Calculated properties

TiHf2NbC4 in C2/m by PBEsol → volume per atom 11.3 Å3/atom